Relaxed structures from a DFT study of these cases:
- a Se vacancy with added 2 H near the interface of amorphous Al2O3 on monolayer WSe2
- a Se vacancy near the interface of amorphous Al2O3 on monolayer WSe2

They can include metastable forms and reference structures, such as a clean host or a free molecule. Learned potentials proposed many of the starting structures, and made any amorphous part.

A periodic cell (Al64H10O100Se31W16, charge -2), relaxed in HSE06+D3(BJ):
221
Lattice="13.1978 0 0 0 11.4296 0 0 0 19.3007" pbc="T T T"
Se 7.608 1.223 1.418
Se 10.953 1.164 1.381
Se 1.119 1.207 1.476
Se 4.339 1.216 1.498
Se 2.672 4.074 1.501
Se 5.965 4.087 1.484
Se 9.278 4.087 1.509
Se 1.025 6.912 1.524
Se 4.34 6.914 1.495
Se 7.664 6.919 1.494
Se 10.941 6.939 1.539
Se 2.692 9.778 1.492
Se 5.998 9.784 1.476
Se 9.295 9.823 1.47
Se 12.603 9.77 1.461
Se 12.521 4.038 1.578
W 9.276 0.426 3.045
W 6.01 0.276 3.125
W 12.628 0.297 3.057
W 10.772 2.94 3.12
W 7.616 3.111 3.12
W 6.001 5.982 3.149
W 1.037 8.843 3.148
W 4.349 8.827 3.129
W 7.653 8.843 3.119
W 10.954 8.876 3.139
W 2.704 0.253 3.155
W 1.056 3.071 3.158
W 4.328 3.127 3.15
W 2.692 5.968 3.161
W 9.292 5.966 3.175
W 12.569 5.972 3.183
H 11.417 1.119 4.076
Se 9.307 9.935 4.708
Se 1.011 1.189 4.801
Se 4.363 1.213 4.796
Se 7.685 1.245 4.794
Se 12.479 3.949 4.753
Se 9.259 3.988 4.816
Se 2.675 4.059 4.818
Se 5.989 4.071 4.795
Se 1.034 6.93 4.8
Se 4.354 6.93 4.794
Se 7.65 6.952 4.807
Se 10.931 6.966 4.819
Se 2.708 9.77 4.791
Se 6.005 9.796 4.758
Se 12.572 9.877 4.771
H 10.411 1.613 5.996
H 1.216 7.4 7.039
H 1.617 10.915 7.006
Al 10.653 1.469 7.53
H 9.366 6.171 7.466
H 7.28 8.722 7.573
O 9.271 9.84 7.731
O 12.238 0.607 7.83
O 6.67 9.426 7.825
O 1.359 10.476 7.819
O 1.318 2.295 8.049
O 9.307 5.362 7.972
O 1.142 7.473 8.007
O 4.06 7.417 8.13
O 6.693 5.957 8.177
O 11.995 8.859 8.188
O 11.428 3.004 8.279
O 6.931 3.278 8.332
O 9.173 0.997 8.357
O 4.211 1.845 8.439
O 11.937 5.799 8.384
Al 8.028 10.822 8.424
O 6.694 0.577 8.486
Al 5.141 8.846 8.536
Al 12.924 2.095 8.584
O 4.212 4.641 8.586
O 4.147 10.288 8.642
Al 12.815 10.463 8.564
Al 12.653 7.288 8.709
Al 5.248 3.243 8.756
Al 7.8 4.817 8.835
Al 10.731 4.628 8.864
Al 5.21 6.22 8.925
Al 10.428 9.429 8.899
Al 5.052 0.362 9.015
Al 2.559 7.264 9.039
Al 2.555 1.956 9.143
Al 8.024 2.088 9.083
Al 2.327 10.245 9.356
O 9.169 3.571 9.514
O 5.766 7.898 9.841
O 11.377 10.706 9.765
O 2.136 5.816 9.914
O 9.862 8.223 10.006
O 0.633 9.962 9.975
O 2.58 0.422 10.07
Al 3.424 4.58 10.237
O 2.782 8.612 10.192
O 8.25 10.411 10.194
O 12.951 1.723 10.347
O 2.365 3.129 10.484
O 13.006 7.333 10.495
O 5.207 3.266 10.565
O 7.484 4.914 10.683
O 10.515 5.392 10.691
O 4.777 5.801 10.681
O 5.02 0.531 10.755
O 7.668 1.693 10.75
Al 11.78 0.481 11.007
Al 9.106 4.296 11.232
Al 0.809 5.943 11.157
Al 8.509 8.888 11.155
O 13.118 4.391 11.313
Al 10.695 7.233 11.331
Al 13.045 9.279 11.412
Al 8.459 0.213 11.495
Al 5.65 7.562 11.522
Al 6.039 1.726 11.604
Al 0.772 2.746 11.564
Al 5.906 4.637 11.605
Al 3.447 0.51 11.692
O 10.182 0.815 11.716
O 9.034 7.375 12.008
Al 2.888 8.595 11.982
O 6.829 8.796 12.029
O 11.43 8.829 12.012
O 10.33 3.35 12.168
Al 11.567 4.645 12.212
O 12.697 10.934 12.183
O 3.546 10.249 12.401
O 1.859 6.129 12.503
O 1.209 8.807 12.525
O 6.959 0.319 12.607
O 1.873 0.883 12.619
O 6.328 6.257 12.648
O 4.259 7.688 12.627
O 8.942 9.993 12.577
O 6.514 3.205 12.683
O 11.556 6.389 12.699
O 4.275 1.786 12.818
O 12.684 1.993 12.903
O 1.751 3.357 13.047
O 4.415 4.666 13.033
O 8.636 5.009 13.131
Al 8.001 6.652 13.14
Al 10.478 1.835 13.25
Al 10.609 9.839 13.264
Al 0.311 0.455 13.484
Al 7.261 9.55 13.614
Al 2.461 5.001 13.707
O 8.629 2.099 13.784
Al 4.861 6.346 13.794
Al 2.688 1.875 13.928
Al 5.122 3.127 13.932
Al 7.864 3.68 13.927
O 12.053 4.274 13.883
Al 3.862 10.273 14.132
O 10.74 11.4 14.099
Al 7.425 0.895 14.185
Al 0.285 3.32 14.231
Al 11.672 6.974 14.337
Al 1.07 8.891 14.268
O 7.779 7.913 14.367
O 10.785 8.555 14.529
O 5.489 9.847 14.616
O 0.404 10.47 14.706
O 3.417 6.072 14.823
O 2.775 9.009 14.827
O 7.828 10.752 14.825
O 3.298 0.352 14.886
O 0.981 1.782 14.938
O 6.45 4.21 14.88
O 0.087 7.583 14.936
O 6.064 1.711 14.957
O 10.861 2.234 14.989
O 3.609 3.097 14.966
O 1.23 4.72 14.973
Al 11.098 3.979 15.365
O 5.704 6.838 15.444
O 10.966 5.875 15.543
Al 10.583 0.577 15.776
O 9.262 4.093 15.889
Al 7.437 7.537 16.1
O 12.64 3.494 16.274
Al 4.26 6.316 16.327
Al 10.453 8.837 16.264
O 8.85 1.108 16.384
Al 5.683 10.06 16.389
Al 0.133 10.511 16.542
Al 3.142 0.406 16.647
O 12.206 0.474 16.554
Al 6.49 4.602 16.576
Al 0.741 4.678 16.636
O 9.266 7.618 16.625
Al 2.937 8.863 16.642
O 9.845 10.403 16.614
Al 8.149 10.821 16.568
Al 5.983 1.668 16.719
Al 0.301 1.817 16.702
Al 3.497 3.358 16.71
Al 9.514 5.846 16.699
Al 0.106 7.717 16.763
O 7.069 9.117 16.833
O 7.629 5.883 16.886
O 12.071 8.973 16.947
Al 8.846 2.731 16.983
O 4.707 4.688 16.997
O 1.257 9.082 16.981
O 3.992 10.271 16.959
O 6.503 0.056 17.097
O 1.454 0.377 17.109
O 4.235 1.768 17.175
O 7.042 3.014 17.267
O 1.86 3.43 17.271
O 3.618 7.494 17.337
O 0.338 6.161 17.402
O 10.134 2.761 18.142
O 10.327 5.364 18.174
H 11.762 2.248 18.322
H 10.315 3.708 18.345
H 11.213 5.716 18.285
O 12.748 2.11 18.418
H 13.062 2.851 18.958

A periodic cell (Al64H10O100Se31W16, charge -2), relaxed in HSE06+D3(BJ):
221
Lattice="13.1978 0 0 0 11.4296 0 0 0 19.3007" pbc="T T T"
Se 10.156 0.6 1.377
Se 0.272 0.571 1.538
Se 6.818 0.601 1.519
Se 8.457 3.493 1.517
Se 11.796 9.1 1.479
Se 3.536 0.589 1.574
Se 1.847 3.447 1.582
Se 5.143 3.471 1.552
Se 11.715 3.451 1.636
Se 0.207 6.279 1.578
Se 3.514 6.303 1.567
Se 6.835 6.32 1.562
Se 10.111 6.313 1.599
Se 1.889 9.148 1.567
Se 5.189 9.176 1.572
Se 8.489 9.23 1.554
W 9.948 2.389 3.133
W 11.751 11.012 3.07
W 8.547 11.274 3.137
W 0.204 2.457 3.222
W 3.511 2.501 3.221
W 6.818 2.521 3.176
W 1.861 5.35 3.229
W 8.465 5.349 3.231
W 5.176 5.368 3.216
W 11.754 5.365 3.247
W 0.215 8.199 3.205
W 3.539 8.203 3.217
W 6.845 8.232 3.2
W 10.162 8.243 3.186
W 1.883 11.056 3.215
W 5.208 11.089 3.22
H 10.372 0.23 4.032
Se 0.139 0.534 4.806
Se 11.643 3.353 4.808
Se 11.758 9.221 4.837
Se 8.528 9.31 4.775
Se 3.535 0.596 4.872
Se 6.91 0.654 4.856
Se 1.841 3.434 4.876
Se 8.457 3.385 4.878
Se 5.177 3.454 4.857
Se 0.212 6.301 4.89
Se 3.523 6.299 4.874
Se 6.832 6.329 4.869
Se 10.108 6.353 4.865
Se 1.874 9.144 4.852
Se 5.202 9.174 4.862
H 10.463 0.973 5.829
H 1.511 8.253 7.126
H 1.733 11.378 7.224
Al 10.565 0.554 7.322
H 9.612 6.299 7.4
H 7.539 8.667 7.612
O 9.783 10.347 7.725
O 12.291 0.676 7.831
O 7.038 9.469 7.805
O 1.539 10.684 7.864
O 1.438 2.195 7.955
O 9.544 5.534 7.972
O 1.424 7.784 7.97
O 4.321 7.563 8.088
O 6.95 6.172 8.17
O 9.217 1.179 8.251
O 7.179 3.447 8.328
O 12.092 6.211 8.332
O 12.248 9.137 8.295
O 6.721 0.54 8.388
O 4.369 1.992 8.411
O 11.857 3.465 8.385
Al 8.165 11.005 8.403
Al 12.992 2.231 8.498
O 4.481 4.768 8.519
Al 5.412 8.997 8.477
O 4.321 10.37 8.616
Al 5.483 3.34 8.707
Al 12.95 7.577 8.704
Al 13.054 10.712 8.715
Al 11.047 4.911 8.832
Al 8.038 5.016 8.823
Al 5.443 6.36 8.897
Al 5.144 0.479 9.012
Al 2.82 7.434 8.998
Al 2.69 2.071 9.076
Al 8.396 2.402 9.101
Al 10.7 9.667 9.054
Al 2.547 10.369 9.374
O 9.42 3.789 9.542
O 2.351 5.95 9.79
O 5.982 8.066 9.828
O 10.004 8.37 9.938
O 11.621 10.931 9.918
O 2.834 0.559 10.043
Al 3.632 4.716 10.131
O 0.887 10.151 10.079
O 8.523 10.555 10.127
O 3.011 8.738 10.201
O 0.037 1.81 10.276
O 2.55 3.281 10.4
O 5.44 3.388 10.521
O 0.162 7.519 10.476
O 4.965 5.927 10.632
O 7.885 1.809 10.654
O 7.694 5.085 10.67
O 10.757 5.592 10.668
O 5.219 0.673 10.759
Al 1.079 6.074 11.09
Al 8.722 9.045 11.13
Al 12.056 0.745 11.176
Al 9.342 4.515 11.228
O 0.156 4.542 11.272
Al 10.86 7.35 11.299
Al 8.702 0.364 11.449
Al 0.073 9.329 11.415
Al 6.286 1.878 11.51
Al 0.977 2.881 11.496
Al 5.88 7.776 11.51
Al 6.102 4.79 11.556
Al 3.639 0.671 11.68
O 10.36 1.003 11.716
O 11.617 8.892 11.896
O 9.211 7.512 11.958
Al 3.101 8.74 11.983
O 7.057 9.005 12.005
O 10.536 3.553 12.173
Al 11.82 4.793 12.182
O 12.771 10.915 12.33
O 2.148 6.251 12.422
O 3.722 10.418 12.405
O 9.213 10.152 12.524
O 7.206 0.49 12.556
O 1.997 1.053 12.572
O 6.711 3.339 12.636
O 6.542 6.438 12.603
O 4.496 7.868 12.616
O 1.432 8.926 12.556
O 12.68 1.932 12.692
O 11.78 6.524 12.684
O 4.409 1.954 12.806
O 1.905 3.518 13.044
O 4.638 4.824 13.013
O 8.836 5.181 13.115
Al 8.206 6.817 13.125
Al 10.968 10.079 13.141
Al 10.717 2.006 13.244
Al 0.453 0.593 13.501
Al 7.549 9.739 13.577
Al 2.748 5.173 13.671
O 8.847 2.283 13.794
O 12.326 4.345 13.83
Al 5.114 6.524 13.768
Al 2.859 2.03 13.888
Al 5.313 3.266 13.893
Al 8.049 3.836 13.859
O 10.926 0.159 14.1
Al 7.637 1.073 14.139
Al 4.071 10.456 14.129
Al 11.918 7.178 14.29
O 8.022 8.101 14.33
Al 1.306 9.07 14.287
Al 0.597 3.618 14.352
O 11.081 8.78 14.45
O 5.701 10.048 14.606
O 0.639 10.642 14.736
O 6.667 4.376 14.834
O 3.681 6.265 14.794
O 3.006 9.184 14.841
O 8.057 10.945 14.797
O 3.463 0.533 14.868
O 6.263 1.874 14.915
O 1.088 1.95 14.866
O 3.789 3.274 14.936
O 0.33 7.753 14.94
O 11.098 2.408 15.005
O 1.527 4.985 14.995
Al 11.339 4.152 15.328
O 5.969 7.017 15.41
O 11.228 6.039 15.462
Al 10.776 0.746 15.767
O 9.538 4.276 15.906
Al 7.694 7.721 16.067
O 12.942 3.7 16.227
Al 10.698 9.037 16.18
Al 4.524 6.51 16.299
O 9.079 1.285 16.404
Al 5.904 10.239 16.371
Al 6.753 4.788 16.526
O 9.535 7.794 16.545
Al 8.368 10.999 16.546
Al 3.357 0.606 16.635
O 12.396 0.624 16.556
O 10.058 10.57 16.59
Al 0.345 10.676 16.552
Al 6.221 1.85 16.685
Al 0.439 1.958 16.66
Al 3.764 3.566 16.689
Al 1.03 4.905 16.675
Al 9.789 6.021 16.65
Al 3.17 9.051 16.651
O 7.896 6.066 16.844
Al 0.33 7.909 16.761
O 7.303 9.297 16.801
O 12.3 9.169 16.916
Al 9.099 2.914 16.985
O 4.98 4.883 16.958
O 1.489 9.267 17.003
O 4.211 10.472 16.953
O 6.727 0.236 17.069
O 1.659 0.597 17.08
O 4.472 1.96 17.143
O 7.283 3.196 17.224
O 2.173 3.725 17.31
O 3.884 7.684 17.317
O 0.548 6.367 17.427
O 10.655 5.542 18.094
O 10.363 2.945 18.176
H 11.539 5.897 18.209
O 12.987 2.297 18.39
H 12.005 2.492 18.39
H 10.559 3.894 18.357
H 0.232 2.877 19.022

A periodic cell (Al64H10O100Se31W16, charge -3, net moment 1 μB), relaxed in HSE06+D3(BJ):
221
Lattice="13.1978 0 0 0 11.4296 0 0 0 19.3007" pbc="T T T"
Se 11.008 1.114 1.426
Se 7.661 1.163 1.413
Se 9.352 9.679 1.414
Se 1.186 1.154 1.492
Se 4.402 1.156 1.501
Se 2.766 4.018 1.513
Se 6.056 4.005 1.505
Se 9.347 3.991 1.535
Se 4.416 6.843 1.502
Se 7.728 6.822 1.495
Se 1.105 6.864 1.539
Se 2.752 9.72 1.506
Se 6.055 9.707 1.467
Se 12.666 9.749 1.495
Se 12.656 3.994 1.57
Se 11.026 6.854 1.555
W 9.319 0.206 2.993
W 6.071 0.201 3.114
W 12.699 0.304 3.104
W 10.969 2.937 3.138
W 7.695 3.016 3.144
W 4.414 8.756 3.132
W 7.722 8.755 3.103
W 10.987 8.801 3.129
W 2.776 0.196 3.167
W 1.161 3.02 3.175
W 4.412 3.062 3.164
W 2.775 5.912 3.175
W 6.072 5.905 3.161
W 9.362 5.884 3.178
W 12.666 5.903 3.196
W 1.101 8.791 3.163
H 11.566 1.314 4.091
Se 6.076 9.721 4.743
Se 9.363 9.817 4.724
Se 1.108 1.144 4.836
Se 4.449 1.143 4.804
Se 7.782 1.11 4.767
Se 9.37 3.917 4.813
Se 12.618 3.918 4.8
Se 2.773 4.005 4.835
Se 6.076 3.992 4.81
Se 1.113 6.881 4.814
Se 4.435 6.867 4.807
Se 7.725 6.879 4.808
Se 11.002 6.893 4.812
Se 2.777 9.71 4.8
Se 12.609 9.832 4.767
H 10.389 1.574 5.982
H 1.201 7.372 7.028
H 1.6 10.88 6.976
H 9.34 6.147 7.405
Al 10.63 1.471 7.515
H 7.262 8.772 7.533
O 9.256 9.867 7.738
O 12.221 0.618 7.836
O 6.656 9.462 7.829
O 1.345 10.486 7.814
O 9.289 5.376 7.97
O 1.124 7.477 7.997
O 1.293 2.327 8.057
O 4.042 7.441 8.126
O 6.676 5.976 8.182
O 11.977 8.869 8.193
O 11.4 3.013 8.271
O 6.912 3.3 8.34
O 9.159 1.017 8.372
O 4.192 1.869 8.441
O 11.926 5.804 8.398
Al 8.012 10.85 8.423
O 6.679 0.608 8.496
Al 5.126 8.87 8.523
Al 12.898 2.112 8.578
O 4.193 4.667 8.586
O 4.133 10.311 8.644
Al 12.801 10.475 8.554
Al 5.228 3.269 8.75
Al 12.638 7.298 8.702
Al 7.783 4.838 8.834
Al 10.709 4.637 8.854
Al 5.191 6.244 8.919
Al 10.412 9.444 8.897
Al 5.035 0.388 9.012
Al 2.539 7.282 9.03
Al 2.534 1.979 9.139
Al 8.003 2.106 9.085
Al 2.311 10.265 9.346
O 9.151 3.592 9.518
O 5.747 7.925 9.833
O 11.364 10.714 9.768
O 2.126 5.836 9.917
O 9.84 8.244 10.008
O 0.618 9.985 9.971
O 2.563 0.442 10.065
Al 3.416 4.596 10.242
O 2.761 8.631 10.184
O 8.224 10.435 10.196
O 12.928 1.745 10.345
O 2.348 3.148 10.485
O 12.993 7.354 10.49
O 5.179 3.296 10.563
O 7.466 4.935 10.684
O 10.493 5.414 10.693
O 4.766 5.829 10.679
O 5.003 0.555 10.754
O 7.648 1.717 10.756
Al 11.762 0.498 11
Al 8.484 8.91 11.149
Al 9.087 4.316 11.232
Al 0.792 5.962 11.151
O 13.097 4.412 11.309
Al 10.67 7.252 11.33
Al 13.024 9.3 11.405
Al 8.44 0.235 11.496
Al 5.626 7.576 11.51
Al 6.021 1.745 11.611
Al 0.75 2.767 11.559
Al 5.891 4.658 11.604
Al 3.428 0.531 11.686
O 10.165 0.833 11.711
O 9.009 7.396 12.005
Al 2.867 8.62 11.973
O 6.804 8.813 12.023
O 11.411 8.847 12.015
O 10.313 3.371 12.165
Al 11.547 4.667 12.21
O 12.681 10.955 12.178
O 3.528 10.27 12.395
O 1.833 6.146 12.503
O 1.189 8.827 12.52
O 6.943 0.338 12.613
O 1.856 0.9 12.613
O 6.305 6.277 12.645
O 4.234 7.708 12.616
O 8.921 10.011 12.572
O 6.496 3.227 12.682
O 11.532 6.41 12.699
O 4.259 1.805 12.813
O 12.662 2.01 12.901
O 1.729 3.373 13.041
O 4.393 4.686 13.025
O 8.614 5.03 13.132
Al 7.976 6.671 13.136
Al 10.463 1.855 13.243
Al 10.584 9.854 13.265
Al 0.294 0.473 13.482
Al 7.235 9.572 13.605
Al 2.436 5.016 13.703
O 8.613 2.119 13.767
Al 4.832 6.37 13.786
Al 2.668 1.893 13.924
Al 5.106 3.147 13.929
Al 7.854 3.701 13.942
O 12.034 4.293 13.879
Al 3.841 10.291 14.126
O 10.718 11.416 14.096
Al 7.42 0.913 14.194
Al 0.262 3.334 14.234
Al 11.644 6.992 14.338
Al 1.047 8.905 14.265
O 7.759 7.935 14.359
O 10.754 8.572 14.531
O 5.469 9.866 14.608
O 0.384 10.487 14.697
O 3.39 6.09 14.816
O 2.756 9.026 14.819
O 7.811 10.761 14.82
O 3.282 0.371 14.879
O 0.965 1.794 14.928
O 6.423 4.227 14.877
O 0.058 7.602 14.929
O 6.051 1.729 14.955
O 10.842 2.253 14.98
O 3.592 3.114 14.959
O 1.214 4.727 14.969
Al 11.079 3.995 15.364
O 5.668 6.875 15.42
O 10.928 5.886 15.532
Al 10.566 0.6 15.773
O 9.226 4.099 15.866
Al 7.406 7.56 16.085
O 8.811 1.127 16.346
O 12.624 3.508 16.262
Al 4.236 6.339 16.317
Al 10.43 8.855 16.272
Al 5.661 10.075 16.383
O 12.193 0.495 16.54
Al 0.116 10.531 16.537
Al 3.126 0.423 16.642
Al 6.462 4.611 16.575
Al 0.726 4.689 16.636
O 9.241 7.636 16.63
Al 2.917 8.882 16.638
O 9.825 10.427 16.616
Al 8.127 10.836 16.564
Al 5.967 1.682 16.719
Al 0.301 1.841 16.707
Al 3.477 3.369 16.705
Al 9.469 5.858 16.678
O 7.585 5.908 16.842
Al 0.092 7.732 16.764
O 7.048 9.134 16.824
O 12.052 8.986 16.942
O 3.973 10.289 16.947
Al 8.826 2.742 16.98
O 4.679 4.707 16.985
O 1.238 9.104 16.966
O 6.482 0.069 17.089
O 1.441 0.388 17.096
O 4.219 1.784 17.166
O 1.832 3.411 17.248
O 7.023 3.03 17.263
O 3.617 7.523 17.33
O 0.415 6.192 17.381
O 10.147 2.717 18.094
O 10.204 5.299 18.14
H 11.77 2.211 18.337
O 12.76 2.101 18.415
H 10.308 3.654 18.354
H 10.515 5.911 18.809
H 13.062 2.825 18.987

A periodic cell (Al64H10O100Se31W16, charge -3, net moment 1 μB), relaxed in HSE06+D3(BJ):
221
Lattice="13.1978 0 0 0 11.4296 0 0 0 19.3007" pbc="T T T"
Se 10.316 0.643 1.39
Se 6.988 0.681 1.538
Se 8.606 3.561 1.525
Se 8.651 9.223 1.529
Se 11.966 9.194 1.528
Se 0.462 0.633 1.551
Se 3.706 0.652 1.59
Se 2.031 3.518 1.589
Se 5.317 3.527 1.57
Se 11.898 3.512 1.646
Se 0.376 6.348 1.601
Se 3.686 6.362 1.584
Se 6.999 6.367 1.582
Se 2.051 9.21 1.595
Se 5.353 9.233 1.582
Se 10.299 6.385 1.669
W 10.13 2.463 3.131
W 11.943 11.143 3.103
W 8.718 11.191 3.123
W 0.403 2.513 3.227
W 3.684 2.566 3.239
W 6.999 2.61 3.201
W 2.034 5.418 3.248
W 5.339 5.42 3.236
W 8.63 5.397 3.249
W 0.381 8.261 3.234
W 3.709 8.26 3.234
W 7.011 8.283 3.212
W 10.31 8.328 3.218
W 2.057 11.122 3.239
W 5.373 11.145 3.227
W 11.946 5.411 3.277
H 10.474 0.532 3.952
Se 0.33 0.621 4.846
Se 7.104 0.683 4.834
Se 11.827 3.387 4.819
Se 8.675 9.326 4.828
Se 3.717 0.658 4.89
Se 8.65 3.446 4.902
Se 2.019 3.501 4.892
Se 5.349 3.51 4.882
Se 0.385 6.361 4.918
Se 3.695 6.36 4.893
Se 6.998 6.383 4.884
Se 10.284 6.41 4.878
Se 2.048 9.201 4.873
Se 5.366 9.234 4.871
Se 11.922 9.324 4.852
H 10.417 0.97 5.828
H 1.491 8.191 7.103
H 1.7 11.276 7.148
Al 10.533 0.543 7.311
H 9.582 6.249 7.348
H 7.518 8.719 7.514
O 9.752 10.337 7.733
O 12.259 0.657 7.832
O 7.012 9.49 7.798
O 1.507 10.663 7.864
O 1.397 2.213 7.961
O 9.511 5.52 7.964
O 1.395 7.765 7.968
O 4.29 7.559 8.082
O 6.915 6.151 8.163
O 9.198 1.165 8.27
O 7.138 3.434 8.327
O 12.068 6.186 8.345
O 12.215 9.117 8.299
O 6.702 0.561 8.409
O 4.332 1.986 8.409
O 11.808 3.441 8.406
Al 8.137 11.004 8.398
Al 12.952 2.216 8.492
O 4.442 4.767 8.517
Al 5.389 8.991 8.455
O 4.299 10.365 8.612
Al 5.442 3.337 8.693
Al 12.921 7.559 8.697
Al 13.023 10.694 8.708
Al 11.007 4.895 8.828
Al 8.005 4.998 8.812
Al 5.41 6.353 8.882
Al 5.115 0.477 9.007
Al 2.791 7.419 8.993
Al 2.652 2.063 9.07
Al 8.344 2.379 9.097
Al 10.669 9.651 9.051
Al 2.519 10.358 9.363
O 9.369 3.773 9.538
O 2.328 5.939 9.796
O 5.96 8.063 9.808
O 9.964 8.361 9.939
O 11.594 10.908 9.92
O 2.799 0.549 10.035
Al 3.612 4.699 10.139
O 0.859 10.141 10.074
O 8.473 10.545 10.127
O 2.981 8.729 10.192
O 0.001 1.795 10.277
O 2.515 3.27 10.4
O 5.385 3.394 10.515
O 0.132 7.509 10.472
O 4.941 5.935 10.627
O 7.845 1.805 10.666
O 7.655 5.076 10.665
O 10.71 5.578 10.666
O 5.181 0.666 10.755
Al 1.042 6.06 11.08
Al 8.669 9.03 11.12
Al 12.022 0.726 11.173
Al 9.296 4.495 11.222
O 0.111 4.532 11.261
Al 10.812 7.338 11.297
Al 8.66 0.351 11.447
Al 0.035 9.319 11.408
Al 6.244 1.866 11.518
Al 0.938 2.876 11.479
Al 5.83 7.744 11.485
Al 6.07 4.78 11.553
Al 3.6 0.658 11.673
O 10.323 0.983 11.71
O 9.162 7.498 11.949
O 11.58 8.876 11.898
Al 3.061 8.737 11.973
O 7.005 8.981 11.995
O 10.494 3.537 12.165
Al 11.774 4.781 12.172
O 12.739 10.901 12.323
O 2.096 6.226 12.422
O 3.689 10.405 12.398
O 9.166 10.133 12.517
O 7.163 0.468 12.558
O 1.965 1.024 12.572
O 6.672 3.33 12.633
O 6.494 6.419 12.599
O 4.448 7.852 12.599
O 1.394 8.91 12.55
O 12.64 1.916 12.695
O 11.726 6.509 12.683
O 4.373 1.938 12.798
O 1.858 3.491 13.029
O 4.588 4.809 12.999
O 8.789 5.168 13.113
Al 8.155 6.802 13.114
Al 10.915 10.053 13.143
Al 10.674 1.988 13.232
Al 0.417 0.574 13.499
Al 7.491 9.726 13.564
Al 2.698 5.144 13.663
O 8.805 2.264 13.772
O 12.282 4.333 13.818
Al 5.055 6.513 13.754
Al 2.817 2.009 13.882
Al 5.274 3.252 13.885
Al 8.022 3.824 13.881
O 10.882 0.133 14.096
Al 7.605 1.052 14.142
Al 4.027 10.436 14.124
Al 0.544 3.583 14.338
Al 11.864 7.154 14.293
O 7.971 8.086 14.316
Al 1.26 9.043 14.284
O 11.023 8.754 14.452
O 5.658 10.03 14.597
O 0.598 10.619 14.728
O 6.61 4.354 14.83
O 3.622 6.247 14.779
O 2.963 9.163 14.834
O 8.015 10.916 14.789
O 3.427 0.514 14.864
O 1.056 1.926 14.86
O 6.227 1.854 14.911
O 3.748 3.253 14.921
O 0.276 7.73 14.932
O 11.052 2.388 14.987
O 1.486 4.941 14.985
Al 11.292 4.128 15.315
O 5.899 7.017 15.382
O 11.165 6.009 15.46
Al 10.744 0.731 15.762
O 9.463 4.242 15.853
Al 7.627 7.707 16.044
O 12.883 3.681 16.212
Al 10.649 9.012 16.187
Al 4.465 6.494 16.282
O 9.023 1.266 16.368
Al 5.858 10.218 16.364
O 12.369 0.618 16.539
Al 6.684 4.756 16.523
O 9.475 7.771 16.539
Al 0.306 10.662 16.545
Al 8.326 10.978 16.538
Al 3.319 0.581 16.631
Al 9.697 5.992 16.615
Al 3.124 9.032 16.649
O 10.018 10.554 16.59
Al 6.18 1.826 16.682
Al 0.438 1.959 16.679
Al 3.702 3.527 16.672
Al 0.979 4.867 16.663
O 7.811 6.052 16.793
Al 0.294 7.881 16.764
O 7.255 9.276 16.791
O 4.906 4.859 16.941
O 12.255 9.138 16.911
O 4.169 10.45 16.944
Al 9.053 2.892 16.969
O 1.444 9.251 16.989
O 6.684 0.212 17.06
O 1.626 0.565 17.075
O 4.432 1.937 17.132
O 7.237 3.176 17.219
O 2.081 3.603 17.253
O 3.857 7.674 17.309
O 0.637 6.358 17.403
O 10.36 2.879 18.111
O 10.451 5.442 18.07
H 11.938 2.427 18.347
H 10.513 3.828 18.338
O 12.931 2.261 18.384
H 10.502 5.997 18.851
H 0.108 2.858 19.044
